{"compound": "amorphous SiO2 with 4.1 OH/nm²", "system": "isopropoxodimethylaluminium adsorbed on a full inhibitor layer of bis(dimethylamino)dimethylsilane (bound by SiMe2(NMe2)2 + H* → SiC4H12N* + C2H7N; 2.1 per nm²), 1.45 nm² of surface per supercell", "method": "ωB97M-V//r2SCAN+rVV10", "remark": "not checked against measurements; one patch of a glass that a learned potential made; the slab has a lower form", "adsorption energy for molecular (undissociated) adsorption, negative if favourable [eV]": -1.46}